DFT results

Crystal; System; Functional; Remark; Result
a 6-atom Co cluster on Ru(0001); lowest flat-lying form; r2SCAN+rVV10; -; "r_min(Co-Co) within the cluster 2.50 angstrom; d_min to surface Ru 2.44 angstrom; cluster net charge from Bader analysis 0.74 e; total Hirshfeld spin moment of the cluster 12.6 μB; E_adh (vs. isolated cluster at its as-adsorbed geometry, positive if bound) 15.24 eV"
a 3-atom Co cluster on TiN(111), with a full layer of F in the places of the next N; lowest flat-lying form; r2SCAN+rVV10; an idealized termination; "r_min(Co-Co) within the cluster 2.24 angstrom; d_min to surface F 2.06 angstrom; cluster net charge from Bader analysis 0.86 e; total Hirshfeld spin moment of the cluster 6.0 μB; E_adh (vs. isolated cluster at its as-adsorbed geometry, positive if bound) 0.76 eV"
a 6-atom Co cluster on bare RuO2(110); lowest heaped or upright form; PBEsol; the slab's magnetism may be an artefact; "r_min(Co-Co) within the cluster 2.22 angstrom; d_min to surface O 1.84 angstrom; cluster net charge from Bader analysis 2.52 e; total Hirshfeld spin moment of the cluster 11.4 μB; E_adh (vs. isolated cluster at its as-adsorbed geometry, positive if bound) 12.54 eV"
5-atom cobalt cluster on the (110) surface of tantalum; lowest flat-lying form; r2SCAN+rVV10; its magnetic state differs between methods; "r_min(Co-Co) within the cluster 2.52 angstrom; d_min to surface Ta 2.39 angstrom; cluster net charge from Bader analysis -2.22 e; total Hirshfeld spin moment of the cluster 8.6 μB; E_adh (vs. isolated cluster at its as-adsorbed geometry, positive if bound) 15.99 eV"
6-atom cobalt cluster on the (0001) surface of titanium; lowest flat-lying form; PBEsol; "the program warned about an electronic state; the slab's magnetism may be an artefact; its magnetic state differs between methods"; "r_min(Co-Co) within the cluster 2.49 angstrom; d_min to surface Ti 2.21 angstrom; total Hirshfeld spin moment of the cluster 0.0 μB; E_adh (vs. isolated cluster at its as-adsorbed geometry, positive if bound) 23.90 eV"
Co_3 cluster on the clean TaC(100) surface; lowest flat-lying form; r2SCAN+rVV10; its magnetic state differs between methods; "r_min(Co-Co) within the cluster 2.35 angstrom; d_min to surface C 1.82 angstrom; cluster net charge from Bader analysis 0.01 e; total Hirshfeld spin moment of the cluster 5.6 μB; E_adh (vs. isolated cluster at its as-adsorbed geometry, positive if bound) 7.54 eV"